formula  system  functional  remark  result
bilayer of GaSe-type Ga2SSe (Se-Ga-Ga-S from the bottom) on SnS2 in AbC AccA stacking  sites lettered from the bottom, anions in capitals, strained to a common lattice  LDA  not checked against measurements  van der Waals gap (distance between facing atomic planes) 2.953 Å; potential step (top vacuum minus bottom vacuum) -68.1 mV; in-plane rigid-layer mode frequency 18.8 1/cm; rigid-layer LBM frequency 31.4 1/cm
two-layer ZrSSe-on-GaSe stack in AbbA BcA order, S-Zr-Se from the bottom within ZrSSe  sites lettered from the bottom, anions in capitals, strained to a common lattice  optB86b-vdW  not checked against measurements; sensitive to the choice of valence shells  van der Waals gap (distance between facing atomic planes) 3.080 Å
a bilayer of HfSSe (S-Hf-Se from the bottom) on ZrS2 in AbC AcB stacking  sites lettered from the bottom, anions in capitals, strained to a common lattice  optB86b-vdW  not checked against measurements; sensitive to the choice of valence shells  van der Waals gap (distance between facing atomic planes) 3.006 Å
parallel bilayer GaSe with AbbA BccB stacking  under a vertical pressure of 1 GPa, sites lettered from the bottom, anions in capitals  optB86b-vdW  not checked against measurements; sensitive to the choice of valence shells  van der Waals gap (distance between facing atomic planes) 3.042 Å
a bilayer of SnSSe (Se-Sn-S from the bottom) on ZrSe2 in AbC AcB stacking  sites lettered from the bottom, anions in capitals, strained to a common lattice  optB86b-vdW  not checked against measurements; sensitive to the choice of valence shells  van der Waals gap (distance between facing atomic planes) 2.998 Å
AbbA BaaB stacking of GaSe-type Ga₂SSe (S-Ga-Ga-Se from the bottom) on GaSe-type Ga₂SSe (Se-Ga-Ga-S from the bottom)  sites lettered from the bottom, anions in capitals  optB86b-vdW  not checked against measurements; sensitive to the choice of valence shells  van der Waals gap (distance between facing atomic planes) 3.134 Å
bilayer of H-MoSTe (Te-Mo-S from the bottom) on H-MoSTe (S-Mo-Te from the bottom) in AbA BaB stacking  sites lettered from the bottom, anions in capitals  rev-vdW-DF2  not checked against measurements; sensitive to the choice of valence shells  van der Waals gap (distance between facing atomic planes) 3.490 Å